Simulation summary

We ran r2SCAN on Sr2ZnSb2 (Cmc2_1) and found that its volume is 32.4 Å³ per atom.

When NbPtSi (Imma) is calculated with vdW-DF3-opt2, the calculated energy gap is 0.00 eV.

We ran v2-sregTM on U2Ni3Al (P6_3/mmc) and found that its density of electronic states g(E) within roughly 0.4 eV on either side of the Fermi level is 1.343 states/eV per atom, its electron spin polarization in an energy window around E_F is 16.46 % and its maximum spin magnetic moment on a single atom is 1.354 Bohr magnetons.

We ran HISS on MgHf2C (R3m) and found that its volume is 18.3 Å³ per atom.